Calculated properties

| Compound | Symmetry | System | Theory | Remark | Result | experiment |
|---|---|---|---|---|---|---|
| CaFCl | No. 129 | -0.75% biaxial strain in the (001) plane | r²SCAN+D3(BJ) | - | mean electron mass 0.64 m_e | - |
| Ba2InPO6 | No. 123 | - | PET-OMat-S (machine-learned potential) | - | elastic constant C44 65.30 GPa | - |
| Hf4ZrS2Se8 | No. 164 | at 6 GPa | PET-MAD-S 1.6+D3(BJ) (machine-learned potential) | - | volume 21.7 Å³/atom | - |
| LiCa3MgB3N6 | No. 166 | +3.6% biaxial strain in the (0001) plane, other dimensions held | BLYP | - | calculated band gap 1.88 eV | - |
| Pb6C5Ge | No. 156 | - | LDA | doubtful: it includes the strain energy of another functional's geometry | energy of formation 1.35 eV/atom | - |
| Ba2TiOF6 | Cc | +3% uniaxial strain along [010], other dimensions held | PBEsol | doubtful | hole mass (harmonic mean over directions) 1.472 m_e | - |
| ZrSnS3Se | No. 156 | at 1.5 GPa | LDA | - | calculated band gap 0.28 eV | - |
| PtSe2 | - | two-dimensional crystal | PBEsol | - | ionization energy 5.72 eV | - |
| Cr3SnO8 | C2/m | at 9 GPa | MACE-MPA-0 (machine-learned potential) | - | volume 10.2 Å³/atom | - |
| SnCdO2 | No. 99 | - | HSE06@PBE | - | calculated smallest direct gap 1.430 eV | - |
| PbHg2SSe2 | No. 164 | - | PBE | - | volume 25.0 Å³/atom | - |
| Ga5P2As3 | No. 119 | +1% uniaxial strain along [100], other dimensions held | vdW-DF-C09 | - | mean electron mass 0.04 m_e | - |
| GeF2 | P42/mnm | - | LDA | doubtful: it includes the strain energy of another functional's geometry | energy relative to the Pnma structure 127.8 meV/atom | - |
| HfTiW2N4O4 | Cm | - | PBEsol | - | mean electron mass 0.52 m_e | - |
| tetragonal HfO2 | - | +2% biaxial strain in the (001) plane | r2SCAN | - | energy relative to the unstrained cell 16.08 meV/atom; mean in-plane stress, positive in tension 11.86 GPa | - |
| Ga3AlP2As2 | No. 38 | - | MACE-MPA-0 (machine-learned potential) | - | energy of formation -0.43 eV/atom | - |
| hawleyite (CdS) | - | - | HSE06 | - | calculated smallest direct gap 1.871 eV | band gap = 2.42 eV (sphalerite, 298 K) |
| InGaSc2N4 | No. 111 | - | HSEsol | - | calculated band gap 2.56 eV | - |
| RuNbO4 | Cmmm | +2.4% uniaxial strain along [100] | LDA | - | density of states within about 0.2 eV of the Fermi level 0.822 states/eV per atom; energy relative to the unstrained cell 6.613 meV/atom; uniaxial stress, positive in tension 6.975 GPa | - |
| nickeline (NiAs) | P63/mmc | -0.8% biaxial strain in the (0001) plane | RPBE+SOC | - | density of states within about 0.2 eV of the Fermi level 0.563 states/eV per atom | - |
| Sr2ZrRuO6 | P4/mmm | - | SevenNet-l3i5 (machine-learned potential) | - | energy of formation -2.46 eV/atom | - |
| PbGe4Si7 | Cm | - | PBEsol | - | lowest optical phonon at the zone centre (negative if imaginary) 33.60 cm⁻¹ | - |
| Pt5CoSi2Ge | No. 6 | - | PBEsol | - | energy of formation -0.55 eV/atom | - |
| Sr2TiNbO6 | No. 123 | - | r2SCAN | - | lattice constant a 3.982 Å; lattice constant c 7.954 Å; density 5.425 g/cm³; mean distance to the nearest neighbour 2.135 Å; shortest distance from Sr to its first shell of neighbours 2.732 Å; longest distance from Sr to its first shell of neighbours 2.898 Å | - |
| C | Fd-3m | - | HSE06 | - | calculated smallest direct gap 7.034 eV | smallest direct gap = 7.35 eV (diamond) |
| FeNiB2 | No. 26 | -1.5% uniaxial strain along [100] | PBE | - | lattice constant a 3.006 Å; lattice constant b 3.951 Å; lattice constant c 5.299 Å; density 7.187 g/cm³; mean distance to the nearest neighbour 1.955 Å; shortest distance from Ni to its first shell of neighbours 2.104 Å | - |
| Zn4InScO7 | No. 194 | +2% biaxial strain in the (0001) plane | r2SCAN | - | lattice constant a 3.416 Å; lattice constant c 32.68 Å; density 5.362 g/cm³; mean distance to the nearest neighbour 1.994 Å; shortest distance from Zn to its first shell of neighbours 1.955 Å; longest distance from Zn to its first shell of neighbours 2.053 Å | - |
| ScBCO | - | two-dimensional crystal, on the lattice of InBCO | PBE | - | calculated band gap 0.47 eV | - |
| ZnSnN2 | No. 46 | - | PBEsol | doubtful | density of states within about 0.2 eV of the Fermi level 0.041 states/eV per atom | - |
| In3Ga3Sb2As4 | No. 6 | - | MACE-MPA-0 (machine-learned potential) | - | lowest optical phonon at the zone centre (negative if imaginary) 36.60 cm⁻¹ | - |
| Pb2CGe | No. 8 | - | PBEsol | - | density 8.733 g/cm³; mean distance to the nearest neighbour 2.421 Å; lattice constant a 13.88 Å; lattice constant b 3.621 Å; lattice constant c 11.47 Å; β of the conventional cell 98.91 ° | - |
| anti-CdCl2-type Cs2O | R-3m | at 6 GPa | PBE | - | mean electron mass 0.34 m_e | - |